{"formula": "intermetallic In2GaSn3", "sg": "I-4m2", "xc": "DFT (PBE)", "remark": "doubtful: the cell and its end members may not have kept one structure", "formation energy referenced to the I-4m2 phases of GaSn and InSn [meV atom⁻¹]": 10.81}